Computed values

Crystal & Space group & Method & B0 [GPa] \\
\hline
HfMoTc & Imma & DFT-r2SCAN & 222 \\